Calculated properties

Ge1 Mg1 Zn1 (Pnma, #62) by DFT-r2SCAN -> mean atoms-in-molecules (AIM) basin volume for Mg 6.7 Å^3, mean atoms-in-molecules (AIM) basin volume for Zn 16.3 Å^3, mean atoms-in-molecules (AIM) basin volume for Ge 29.9 Å^3
Ge2 Ru3 Ta2 (R3m, #160) by DFT-r2SCAN -> Ru–Ge nearest-neighbor distance 2.55 angstrom, Ta–Ru nearest-neighbor distance 2.56 angstrom
Ca2 Ga3 Rh1 (P63/mmc, #194) by DFT-r2SCAN -> mean atoms-in-molecules (AIM) basin volume for Ca 13.7 Å^3, mean atoms-in-molecules (AIM) basin volume for Rh 24.1 Å^3, mean atoms-in-molecules (AIM) basin volume for Ga 20.8 Å^3
Co1 O6 Pt1 Y2 (P21/c, #14) by r2SCAN+U -> electron effective mass for density of states calculations 3.9 m0, conduction-band effective DOS at 300 K 1.9e+20 per cm³, spacing of the two lowest conduction bands in the spin channel of the CBM 0.00 eV, absolute energy difference between the majority- and minority-spin conduction band edges 0.03 eV, m_h* 2.0 m0, hole density-of-states effective mass 1.4 m0
Rh2Ir9Pt (P4/mmm) by DFT-r2SCAN -> V_zz(Rh) -0.31 ×10²¹ V/m², asymmetry parameter η of the Rh EFG tensor 0.00
Ba1 Ca1 Ga2 Si2 (P63/mmc, #194) by DFT-r2SCAN -> Ba 5d PDOS at E_F (states/eV/Ba atom) 0.95, Ca 3d PDOS at E_F (states/eV/Ca atom) 0.51, Ga 4s PDOS at E_F (states/eV/Ga atom) 0.029, Ga 4p PDOS at E_F (states/eV/Ga atom) 0.34, Si 3p PDOS at E_F (states/eV/Si atom) 0.18
Zr4PS5 (C2/m) by DFT-r2SCAN -> 4d-projected electron count per Zr site in the occupied bands 2.9, 3p-projected electron count per P site in the occupied bands 3.8, occupied P 3p band centre relative to E_F -4.44 eV, 3p-projected electron count per S site in the occupied bands 4.6, occupied S 3p band centre relative to E_F -3.84 eV
La4 O24 Te3 Ti5 (P1, #1) by DFT-HSE06 -> calculated bandgap 3.26 eV
double perovskite Sr2FeIrO6 (P21/c, #14) by DFT-HSE06 -> calculated energy gap for one spin direction 4.00 eV
Cu1 Pb1 Se3 Tm1 (Pnma, #62) by DFT-r2SCAN -> m_e* along b 0.44 m0, electron effective mass along [001] 0.49 m0, effective mass of electrons along the crystallographic a axis 1.1 m0
AsCl3 (P212121) by r2SCAN+rVV10 -> V_zz(As) -18.4 ×10²¹ V/m², asymmetry parameter η of the As EFG tensor 0.04, magnitude of the As quadrupole coupling constant 138 MHz, highest ν_NQR(As) 69.1 MHz
Mn4 Nb1 Ru1 (F-43m, #216) by DFT-r2SCAN -> theoretical density 8.57 g cm⁻³
Hf1 Si4 Ti1 (Amm2, #38) by DFT-r2SCAN -> g(E_F) 0.19 per eV per atom
AcRh2Sn (R-3m) by DFT-r2SCAN -> worst-axis ρ_0λ 29.9 ×10⁻¹⁶ Ω m²
Pd3Si (C2/m) by DFT-r2SCAN -> mean atoms-in-molecules (AIM) basin volume for Pd 15.9 Å^3, mean atoms-in-molecules (AIM) basin volume for Si 10.2 Å^3
Co2 Mg2 Pd1 Sc5 (P4/mbm, #127) by DFT-r2SCAN -> magnitude of the Co quadrupole coupling constant 56.1 MHz, highest ν_NQR(Co) 11.4 MHz, V_zz(Pd) -3.06 ×10²¹ V/m², asymmetry parameter η of the Pd EFG tensor 0.00, magnitude of the Pd quadrupole coupling constant 48.8 MHz, highest ν_NQR(Pd) 14.6 MHz
Ga1 N2 Si1 Ti4 (P-6m2, #187) by DFT-r2SCAN -> enthalpy of formation -1.31 eV/atom
Hf6 N1 S1 (R-3, #148) by DFT-r2SCAN -> Im ε_inter at ħω = 0.5 eV 33, Im ε_inter at ħω = 0.75 eV 36, Im ε_inter at ħω = 1 eV 28, Im ε_inter at ħω = 1.25 eV 30, Im ε_inter at ħω = 1.5 eV 25, Im ε_inter at ħω = 2 eV 19
Al1 Cu1 Zr4 (P4/mcc, #124) by DFT-r2SCAN -> 4d-projected electron count per Zr site in the occupied bands 3.1, occupied Zr 4d band centre relative to E_F -1.21 eV, 3d-projected electron count per Cu site in the occupied bands 9.6, occupied Cu 3d band centre relative to E_F -3.50 eV, 3p-projected electron count per Al site in the occupied bands 2.4, occupied Al 3p band centre relative to E_F -2.16 eV
Co2 Ni5 Pd1 (Pbam, #55) by DFT-r2SCAN -> saturation magnetization 1.03 T, spin polarization at the Fermi level -78 %
Cs2Pt(CO3)2 (C2/m) by DFT-r2SCAN -> V_zz(Cs) -2.57 ×10²¹ V/m², asymmetry parameter η of the Cs EFG tensor 0.14, magnitude of the Cs quadrupole coupling constant 0.213 MHz, highest ν_NQR(Cs) 0.046 MHz, V_zz(C) 2.87 ×10²¹ V/m², asymmetry parameter η of the C EFG tensor 0.45
Nb5Rh6Pd (Immm) by DFT-r2SCAN -> mean atoms-in-molecules (AIM) basin volume for Nb 13.3 Å^3, mean atoms-in-molecules (AIM) basin volume for Rh 17.1 Å^3, mean atoms-in-molecules (AIM) basin volume for Pd 15.6 Å^3
Fe1 Mn1 (Pmmn, #59) by DFT-r2SCAN -> volume per atom 12.6 Å^3/atom
Pt2 Sb1 Sn1 Sr1 (P4/nmm, #129) by DFT-r2SCAN -> g(E_F) 0.42 per eV per atom
Cd1 Eu1 Mg1 Tl1 (F-43m, #216) by DFT-r2SCAN -> volume per atom 25.7 Å^3/atom
Cl8 H2 Ta1 Tl1 (P-1, #2) by r2SCAN+rVV10 -> volume per atom 25.1 Å^3/atom
Mo1 Pd4 W1 (P4/mmm, #123) by DFT-r2SCAN (remark: metallic, and in good metals electrons carry most of the heat) -> B/G ratio 2.36, longitudinal acoustic velocity 5.17 km/s, shear-wave speed c_s 2.69 km/s, mean sound speed 3.01 km/s, Debye temperature 363 K, minimum lattice thermal conductivity 0.97 W/m-K
KAuH2F8 (C2/m) by r2SCAN shifted to the HSE06 gap -> refractive index n along [010] at λ = 589 nm 1.56, n (λ = 589 nm, E at 12° to a) 1.58, refractive index at 22° from [001] at a wavelength of 589 nm 1.63
Co1 Ga1 Mn1 Ti1 (Pmmm, #47) by DFT-r2SCAN -> Mn–Ga nearest-neighbor distance 2.57 angstrom, Ti–Co nearest-neighbor distance 2.57 angstrom
Cu3 Ge4 La2 Ru1 (P-4m2, #115) by DFT-r2SCAN -> Cu–Ge nearest-neighbor distance 2.48 angstrom, Ru–Ge nearest-neighbor distance 2.49 angstrom, La–Cu nearest-neighbor distance 3.24 angstrom
CePdGa (Pnma) by DFT-r2SCAN -> magnitude of the Ga quadrupole coupling constant 22.1 MHz, highest ν_NQR(Ga) 11.6 MHz
ZrMnCoSi2 (I-4m2) by DFT-r2SCAN -> 3p-projected electron count per Si site in the occupied bands 3.1, occupied Si 3p band centre relative to E_F -4.07 eV